First-principles data

When SbS (space group P-3m1) is calculated with r2SCAN+D4, the mean atomic volume is 25.9 Å3/atom.